DFT results

Calculations on Cd5HgSe4Te2 [P3m1] (+1.5% uniaxial strain along [11-20]) with r²SCAN yield a mean lateral strain ε_lat of -0.539 %.
Calculations on HfCoZn [Cmcm] with rev-vdW-DF2 yield a volume per atom of 14.8 A^3/atom.
With r²SCAN, we obtain for ScAgZnAl [F-43m] (+1% biaxial strain in the (001) plane) a computed bandgap of 0.00 eV.
With LDA, we obtain for MgCdS2 [R3m] (at 1.5 GPa) a computed bandgap of 2.04 eV.